First-principles data

Task: estimate the ωB97M-V/SMD//B3LYP-D4 with 12 explicit outer waters result for the proton dissociation step [YF(H2O)7]^2+ <=> [YF(OH)(H2O)6]^+ + H^+ in water (remark: this method missed its lab check; the method's mean absolute error on like measurements is 1.6 log units).
Answer: −log Ka at 25 °C 6.9 and standard reaction Gibbs energy at 25 °C 39.2 kJ/mol

Q: What does LC-ωPBE-D3(BJ)/SMD//B3LYP-D4 with no outer waters and a literature proton hydration energy give for the proton dissociation step [Al(C2H3O2)(H2O)5]^2+ <=> [Al(C2H3O2)(OH)(H2O)4]^+ + H^+ in water (ligand, in any protonation state: acetate) (remark: the same calculation in ωB97M-V/SMD missed its lab check; the method's mean absolute error on like measurements is 4.1 log units)?
A: The −log Ka at 25 °C is 2.8.

Q: What does r²SCAN-D4/SMD//B3LYP-D4 with no outer waters and a literature proton hydration energy give for the dissociation of [Sn(OH)(H2O)3]⁺ into [Sn(OH)2(H2O)], H2O and H⁺ in water (remark: the same calculation in ωB97M-V/SMD missed its lab check; the method's mean absolute error on like measurements is 4.0 log units)?
A: The −log Ka at 25 °C is 2.4.

Q: What does LC-ωPBE-D3(BJ)/SMD//B3LYP-D4 with no outer waters and a literature proton hydration energy give for the aqueous equilibrium [Ru(NH3)2(H2O)4]³⁺ ⇌ [Ru(NH3)2(OH)(H2O)3]²⁺ + H⁺ (remark: the same calculation in ωB97M-V/SMD missed its lab check; the method's mean absolute error on like measurements is 4.1 log units)?
A: The −log Ka at 25 °C is -2.3.

Q: What does ωB97M-V/SMD//B3LYP-D4 with 12 explicit outer waters give for the ionization equilibrium [WO2F2(OH)(H2O)]⁻ ⇌ H⁺ + [WO2F2(OH)2]²⁻ in water (remark: this method missed its lab check; the method's mean absolute error on like measurements is 1.6 log units; a structure keeps a stray imaginary mode)?
A: The −log Ka at 25 °C is 6.2 and the standard reaction Gibbs energy at 25 °C is 35.3 kJ/mol.

Q: What does ωB97M-V/SMD//B3LYP-D4 with 12 explicit outer waters give for the dissociation of [Cu(C3H3O4)(H2O)4]⁺ into [Cu(C3H2O4)(H2O)3], H2O and H⁺ in water (ligand, in any protonation state: malonate) (remark: this method missed its lab check; the method's mean absolute error on like measurements is 1.6 log units)?
A: The −log Ka at 25 °C is -1.3 and the standard reaction Gibbs energy at 25 °C is -7.4 kJ/mol.

Q: What does LC-ωPBE-D3(BJ)/SMD//B3LYP-D4 with no outer waters and a literature proton hydration energy give for the aqueous equilibrium C2H6O7P2²⁻ ⇌ C2H5O7P2³⁻ + H⁺ (ligand, in any protonation state: 1-hydroxyethane-1,1-diphosphonate) (remark: the same calculation in ωB97M-V/SMD missed its lab check; the method's mean absolute error on like measurements is 3.8 log units)?
A: The −log Ka at 25 °C is 11.1.

Q: What does ωB97M-V/SMD//B3LYP-D4 with no outer waters and a literature proton hydration energy give for the aqueous-phase deprotonation step [YF3(H2O)4] → [YF3(OH)(H2O)2]⁻ + H2O + H⁺ (remark: this method missed its lab check; the method's mean absolute error on like measurements is 4.1 log units)?
A: The −log Ka at 25 °C is 10.1 and the standard reaction Gibbs energy at 25 °C is 57.8 kJ/mol.

Task: estimate the ωB97M-V/SMD//B3LYP-D4 with 12 explicit outer waters plus a DLPNO-CCSD(T) correction found without them result for the aqueous equilibrium [Zn(C2O4)(H2O)4] ⇌ [Zn(C2O4)(OH)(H2O)2]⁻ + H2O + H⁺ (ligand, in any protonation state: oxalate) (remark: the same calculation in ωB97M-V/SMD missed its lab check; the method's mean absolute error on like measurements is 1.9 log units).
Answer: −log Ka at 25 °C 8.9

Task: estimate the ωB97M-V/C-PCM//B3LYP-D4 with no outer waters and a literature proton hydration energy result for the proton dissociation step [Pd(H2O)4]^2+ <=> [Pd(OH)(H2O)3]^+ + H^+ in water (remark: the same calculation in ωB97M-V/SMD missed its lab check).
Answer: −log Ka at 25 °C -7.2

Q: What does r²SCAN-D4/SMD//B3LYP-D4 with 12 explicit outer waters give for the acid-base equilibrium [VO2F2]⁻ + H2O ⇌ H⁺ + [VO2F2(OH)]²⁻ in water (remark: the same calculation in ωB97M-V/SMD missed its lab check; the method's mean absolute error on like measurements is 2.6 log units)?
A: The −log Ka at 25 °C is 5.1.

Task: estimate the ωB97M-V/SMD//B3LYP-D4 with no outer waters and a literature proton hydration energy result for the dissociation of [Cu(OH)(H2O)5]⁺ into [Cu(OH)2(H2O)3], H2O and H⁺ in water (remark: this method missed its lab check; the method's mean absolute error on like measurements is 4.1 log units).
Answer: −log Ka at 25 °C 7.1 and standard reaction Gibbs energy at 25 °C 40.4 kJ/mol